DFT results

formula	symmetry	theory	ΔE$_{f}$ [eV per atom]
AcTeS	I4/mmm	DFT-r2SCAN	-1.91
LaRuRhP2	I-4m2	DFT-r2SCAN	-1.19